1. ZrRuPdGa (I-4m2), neutral Ru-on-Zr antisite, 32-atom cell, from the pure elements: PET-OMat-S (machine-learned potential) defect formation energy 2.29 eV
2. cubic CuCoCr4S8 (F-43m), neutral S vacancy (next to 1 Co and 3 Cr), pure-element reservoirs, 28-atom supercell: PBEsol (remark: doubtful: the cells may be in different spin or electronic states, so their differences needn't come from the stated change) defect formation energy 3.81 eV
3. rhombohedral Y8CN3 (R-3m), neutral interstitial Y, pure-element reservoirs, 48-atom supercell: HSE06 (remark: doubtful: it includes the strain energy of another functional's geometry) defect formation energy 4.25 eV
4. tetragonal La9ScSn2 (P4/mmm), neutral interstitial H, pure-element reservoirs, 24-atom supercell: r2SCAN defect formation energy -0.97 eV